We ran B3LYP-D4/C-PCM on the second intermediate in the aqueous oxidation of the Si-Si bond of SiF3-SiH2SiH3 (a cluster model of silicon) by H2O2 (3 further explicit waters, etchant at 1 mol/L, multistep oxidation; at this point: adduct) and found that its Si–Si_LG distance (LG: leaving group) is 2.359 Å, its length of the new Si-O bond is 1.801 Å and its angle between the newly bound group and the leaving group at the reaction center is 87 deg.

We ran DD-r²SCAN on La on Hf's site next to Zr on Hf's site in monoclinic HfO2 (P21/c) (net spin 3 μB at charge +2 and 2 μB at charge +1) (remark: such values missed their lab check) and found that its effective phonon energy ħΩ in charge state +2, along the +2/+1 configuration coordinate is 26 meV, its structural relaxation energy of the q = +1 state from the atomic positions of the q = +2 state is 1.38 eV, its Huang–Rhys factor S for relaxation in charge state +1 from the geometry of charge state +2 is 42, its effective phonon energy ħΩ in charge state +1, along the +2/+1 configuration coordinate is 28 meV and its luminescence band width at 0 K for capture of an electron by the defect with charge +2 is 0.54 eV.

We ran r²SCAN+rVV10 on rev-vdW-DF2 geometries on an ordered monolayer of the alkyne C8H6 (R-C≡CH → RCC* + ½ H2, R = phenyl) on clean cobalt (0001) surface (3.17 × 10¹⁴ molecules/cm², 1 per cell) (remark: not checked against measurements; uncertain by about 0.2 μB) and found that its ΔM_spin of the FM slab upon adsorption is -0.2 μB per molecule.

When an O atom (bonded to 2 In and 2 Zn at 1.96 to 2.33 Å) in amorphous In-Zn-O with In:Zn = 2:1 (quenched, defect-free, sample ID 4) is calculated with r2SCAN meta-GGA (remark: such values missed their lab check; a learned potential made the glass; the sign means little, as η is near 1), the ¹⁷O quadrupolar coupling constant C_Q is 1.66 MHz and the EFG asymmetry parameter η is 0.90.

We ran r²SCAN+rVV10 on rev-vdW-DF2 geometries on an ordered monolayer of the alkene C13H27N (Si-H* + R-CH=CH2 → Si-CH2CH2R*, R = 11-aminoundecyl) on Si(111), with one H on each top Si atom (5.21 molecules per nm², 2 per cell) (remark: not checked against measurements) and found that its SAM formation energy per molecule vs the unfunctionalized surface and gas-phase precursor (negative if exothermic) is -1.98 eV.

When a nearest-neighbor F_{i}–O_{i} pair in zinc blende SiGe (F-43m) (an ordered alloy, charge 0, spin 1/2, about Cs symmetry, nucleus: Si with 4 Ge at 2.39 to 2.40 Å, 5.95 Å from the atom with the most spin) is calculated with HSE06 hybrid DFT (remark: this charge is never the stable one; sensitive to the k-mesh; the isotropic part lacks core polarization), the ²⁹Si a_iso is -18.2 MHz and the anisotropic HF interaction constant b for ²⁹Si (defined by A∥ = a + 2b) is -2.61 MHz.

When Ca on Si's site in 3C-SiC (F-43m) (charge +1, 3 unpaired electrons) is calculated with r²SCAN + T-matrix (remark: not checked against measurements; the defect's scattering is probably a little low; a charged defect's resonance can depend on the cell's size; leaves out scattering by the defect's spin or reorientation), the f_res,min from the phonon scattering phase shifts, sharp or broad resonance is 2.3 THz.

When Be-doped antipolar orthorhombic Pbca Hf0.5Zr0.5O2 with 3.12% Be on the cation sites and 1.56% charge-compensating O vacancies on the O sites (epitaxially strained to the (111) plane of the polar phase at -2% biaxial strain, in its own lowest-energy orientation, single Zr16Hf15BeO63 SQS) is calculated with r²SCAN+rVV10, the effective coordination number of oxygen is 3.3 and the mean bond length at O sites is 2.099 Å.

We ran ωB97X-D3(BJ) on the post-reaction complex of the ligand exchange BBr2CH2CH3 + Zn(C2H5)2 → BBr(CH2CH3)2 + Zn(C2H5)Br in the gas phase (2S+1 = 1) and found that its molar entropy at 298 K and 1 bar referenced to the isolated reactants is -190.0 J/(mol K), its Br···Zn separation in the additional bonding contact between the reactants is 2.47 Å, its MBO of the extra Br–Zn bond between the two reactants is 0.57 and its net Hirshfeld charge on the first reactant moiety is -0.15 e.

When P21/c Hf0.5Zr0.5O2 co-doped with 3.12% Al and 3.12% Gd on the cation sublattice, charge-compensated by vacancies on 1.56% of O sites (0 GPa, Hf15Zr15AlGdO63 quasirandom supercell, single configuration) is calculated with r²SCAN+rVV10, the average Born effective charge of Al is 3.35 e, the average Born effective charge of Hf is 5.14 e, the average Born effective charge of Zr is 5.22 e, the average Born effective charge of Gd is 3.99 e and the average Born effective charge of O is -2.58 e.

We ran r²SCAN+rVV10//rev-vdW-DF2 on TiBr4 adsorbed on the N(CH3)2-precovered, Si-terminated C54-TiSi2(111) surface (3.7 N(CH3)2/nm²) (1.36 nm² surface supercell) (remark: the same calculation in rev-vdW-DF2 missed its lab check on clean surfaces; an adsorbed state may be short-lived; it binds differently on the clean surface) and found that its E_ads − E_ads(clean surface), positive if weaker is 0.15 eV.

When the point defect Al_{i} in cadmium telluride (CdTe) is calculated with r²SCAN+rVV10 with HSE06 band edges (remark: a lower state may be missing; a charge may not be stable; the guest may have taken a host atom's site), the zero-phonon line for hole capture in charge state +1 is 0.80 eV, the relaxation energy for hole capture in charge state +1 is 0.30 eV, the mean phonon energy ħω for hole capture at q = +1 is 25 meV, the classical hole capture barrier (q = +1) is 0.20 eV and the spectral width of the emission at room temperature (h⁺ capture, initial q = +1) is 0.31 eV.